Simulation summary

## Q³ α-cristobalite SiO2(101) surface (4.9 SiOH nm⁻²), band of the antisymmetric Ru-C stretch of CH bonded to two C and Ru (one mode per cell) at the reacting site after the step O-H* + RuCp2 → O-Ru(C5H5)* + CpH, 1.6 nm² cell
rev-vdW-DF2 results
remark: the product may have lower forms
mean bond length ⟨r⟩ of the stretching bonds: 2.096 Å

## (2×1)-reconstructed Si(001) with all other surface sites left bare, band of the antisymmetric Si-H stretch of SiH2 bonded to Ge and Si (one mode per cell) at the reacting site before the step SiH2* → SiH* + H* (bridging neighbouring atoms of two dimers in one row (Si and Ge)), 2.4 nm² cell
rev-vdW-DF2 results
mean bond length ⟨r⟩ of the stretching bonds: 1.503 Å